Computed values

Task: estimate the DFT-PBEsol result for the NbW (0 1 0) surface (space group Cmmm, #65) (11.3 Å thick layer).
Answer: mean nearest-neighbor separation 2.732 Å, slab thickness between the outermost nuclei 9.082 Å and closest atom–atom distance 2.665 Å

Q: What does DFT-PBEsol give for the TaNbC2 (10-10) surface (space group P-3m1, #164) (16.2 Å thick layer)?
A: The mean nearest-neighbor separation is 2.213 Å, the slab thickness between the outermost nuclei is 14.70 Å and the closest atom–atom distance is 2.133 Å.

Task: estimate the DFT-PBEsol result for the MnFe2Ni3 (0 0 1) surface (space group P2/m, #10) (18.2 Å thick layer).
Answer: mean nearest-neighbor separation 2.439 Å, slab thickness between the outermost nuclei 16.37 Å and closest atom–atom distance 2.419 Å

Task: estimate the DFT-PBEsol result for the (10-10) surface of WN (space group P63mc) (5.0 Å film).
Answer: mean nearest-neighbor separation 1.913 Å, slab thickness between the outermost nuclei 3.453 Å and closest atom–atom distance 1.913 Å

Q: What does DFT-PBE give for the Sm (0001) surface (space group P6_3/mmc, #194) (6.1 Å thick layer)?
A: The mean nearest-neighbor separation is 3.678 Å, the slab thickness between the outermost nuclei is 2.946 Å and the closest atom–atom distance is 3.678 Å.

Q: What does DFT (r2SCAN) give for the Mg2Zn2S3Se (11-20) surface (space group P3m1, #156) (3.9 Å thick layer)?
A: The mean nearest-neighbor separation is 2.305 Å, the slab thickness between the outermost nuclei is 2.517 Å and the closest atom–atom distance is 2.247 Å.

Q: What does DFT-PBEsol give for the NbMoAs2 (11-20) surface (space group P-6m2, #187) (9.5 Å thick layer)?
A: The mean nearest-neighbor separation is 2.520 Å, the slab thickness between the outermost nuclei is 8.734 Å and the closest atom–atom distance is 2.390 Å.

Q: What does r2SCAN+D3(BJ) give for a 2D form of 2H-WSSe (space group P6_3mc, #186) (N = 3 layers)?
A: The mean nearest-neighbor separation is 2.449 Å, the thickness d from the bottommost to the topmost atom is 15.99 Å and the average spacing between neighboring layers is 6.383 Å.

Q: What does DFT-PBEsol give for the MgGeN2 (11-20) surface (space group R-3m, #166) (8.9 Å thick layer)?
A: The mean nearest-neighbor separation is 1.995 Å, the slab thickness between the outermost nuclei is 7.552 Å and the closest atom–atom distance is 1.926 Å.

Q: What does DFT-PBE give for the cubic PdSe2 (1 0 0) surface (9.3 Å thick layer)?
A: The mean nearest-neighbor separation is 2.475 Å, the slab thickness between the outermost nuclei is 7.868 Å and the closest atom–atom distance is 2.402 Å.

Task: estimate the DFT-PBEsol result for the ZrSnS4 (1 1 0) surface (space group Imma, #74) (10.3 Å thick layer).
Answer: mean nearest-neighbor separation 2.449 Å, slab thickness between the outermost nuclei 8.653 Å and closest atom–atom distance 2.394 Å

Q: What does DFT-PBEsol give for the MoB (1 1 0) surface (space group I4_1/amd, #141) (5.5 Å thick layer)?
A: The mean nearest-neighbor separation is 2.039 Å, the slab thickness between the outermost nuclei is 4.362 Å and the closest atom–atom distance is 1.805 Å.